Ag3PSe4 (space group I-42m) by r²SCAN+rVV10 → DOS effective mass m_d* of the conduction band 0.12 m_0, N_c at 300 K 1e+18 cm^-3, spacing of the two lowest CBs 1.50 eV, hole effective mass 0.89 m_0, density-of-states mass m_d* for holes 3.1 m_0, valence-band effective DOS at 300 K 1.3e+20 cm^-3
C5H5N3O (space group P2_1/c) by r²SCAN+rVV10 → DOS effective mass m_d* of the conduction band 1.5 m_0, N_c at 300 K 4.4e+19 cm^-3, spacing of the two lowest CBs 0.17 eV, hole effective mass 11 m_0, density-of-states mass m_d* for holes 13 m_0, valence-band effective DOS at 300 K 1.2e+21 cm^-3
C16H14N2O4S (space group P-1) by r²SCAN+rVV10 → DOS effective mass m_d* of the conduction band 12 m_0, N_c at 300 K 1.1e+21 cm^-3, spacing of the two lowest CBs 0.00 eV, hole effective mass 8.2 m_0, density-of-states mass m_d* for holes 9.4 m_0, valence-band effective DOS at 300 K 7.2e+20 cm^-3
ScLaO3 (space group I4/mcm) by r²SCAN → DOS effective mass m_d* of the conduction band 0.86 m_0, N_c at 300 K 2e+19 cm^-3, spacing of the two lowest CBs 0.76 eV, hole effective mass 1.1 m_0, density-of-states mass m_d* for holes 1.4 m_0, valence-band effective DOS at 300 K 4.3e+19 cm^-3
C16H9N3O2S2 (space group P21) by r²SCAN+rVV10 → DOS effective mass m_d* of the conduction band 5.0 m_0, N_c at 300 K 2.8e+20 cm^-3, spacing of the two lowest CBs 0.10 eV, hole effective mass 3.6 m_0, density-of-states mass m_d* for holes 2.9 m_0, valence-band effective DOS at 300 K 1.3e+20 cm^-3
yavapaiite-type BaTiP2O8 by r²SCAN → DOS effective mass m_d* of the conduction band 6.6 m_0, N_c at 300 K 4.2e+20 cm^-3, spacing of the two lowest CBs 0.15 eV, hole effective mass 2.6 m_0, density-of-states mass m_d* for holes 4.7 m_0, valence-band effective DOS at 300 K 2.6e+20 cm^-3
CuLi2P4O12 (space group P-1) by r²SCAN → DOS effective mass m_d* of the conduction band 15 m_0, N_c at 300 K 1.4e+21 cm^-3, energy offset of the next same-spin conduction band 3.45 eV, spin splitting between the conduction band edges 3.43 eV, hole effective mass 4.3 m_0, density-of-states mass m_d* for holes 5.2 m_0
MoTl2I2Cl4 (space group C2/m) by r²SCAN+U+rVV10 → DOS effective mass m_d* of the conduction band 2.9 m_0, N_c at 300 K 1.3e+20 cm^-3, energy offset of the next same-spin conduction band 1.17 eV, hole effective mass 1.0 m_0, density-of-states mass m_d* for holes 2.1 m_0, valence-band effective DOS at 300 K 7.5e+19 cm^-3
LiTl2TiCl6 (space group C2/m) by r²SCAN+U+rVV10 → DOS effective mass m_d* of the conduction band 6.2 m_0, N_c at 300 K 3.9e+20 cm^-3, energy offset of the next same-spin conduction band 0.03 eV, hole effective mass 23 m_0, density-of-states mass m_d* for holes 12 m_0, valence-band effective DOS at 300 K 1.1e+21 cm^-3
GaPm2SbO7 (space group Imma) by r²SCAN → DOS effective mass m_d* of the conduction band 0.37 m_0, N_c at 300 K 5.5e+18 cm^-3, spacing of the two lowest CBs 1.44 eV, hole effective mass 3.2 m_0, density-of-states mass m_d* for holes 4.8 m_0, valence-band effective DOS at 300 K 2.6e+20 cm^-3
CuAuAl2O4 (space group P-6m2) by r²SCAN → DOS effective mass m_d* of the conduction band 0.91 m_0, N_c at 300 K 2.2e+19 cm^-3, spacing of the two lowest CBs 1.58 eV, hole effective mass 0.84 m_0, density-of-states mass m_d* for holes 3.9 m_0, valence-band effective DOS at 300 K 1.9e+20 cm^-3
HfMgN2 (space group R-3m) by r²SCAN → DOS effective mass m_d* of the conduction band 0.98 m_0, N_c at 300 K 2.4e+19 cm^-3, spacing of the two lowest CBs 4.67 eV, hole effective mass 0.80 m_0, density-of-states mass m_d* for holes 1.7 m_0, valence-band effective DOS at 300 K 5.4e+19 cm^-3